SnReS2Te2 (Imm2), As_Te (3-fold site), 25% As-doped
functional: PBEsol
density of states within about 0.4 eV of the Fermi energy: 0.377 states/eV per atom

Na4H3F (P4/mmm), (110) face, film 9.5 angstroms in thickness
functional: PBE
electron affinity χ: 0.58 eV

W2TiB6 (R-3m)
functional: r2SCAN
a-axis lattice constant: 5.250 Å
lattice parameter c: 9.801 Å

TiPtSi2 (Pmn21)
functional: LDA
remark: doubtful: it includes the strain energy of another functional's geometry
formation energy: -0.64 eV/atom

AlInSb2 (Pmn21)
functional: PBEsol
density: 5.032 g cm⁻³
nearest-neighbor distance averaged over all atoms: 2.701 Å
a-axis lattice constant: 4.474 Å
unit-cell edge length b: 7.733 Å
lattice parameter c: 7.351 Å
mean bond length at the Al site for 4-fold coordination: 2.687 Å

Ga2In2S3Se (Pm)
functional: PBE+D3(BJ)
m_h* (harmonic average over directions): 0.554 mₑ

AgLuSe2 (P212121), (001) face, film 6.7 angstroms in thickness
functional: MACE-MPA-0 (machine-learned potential)
surface energy γ: 0.39 J/m²

VScSr2O6 (I4/m)
functional: PBEsol
remark: doubtful
effective mass of electrons: 0.86 mₑ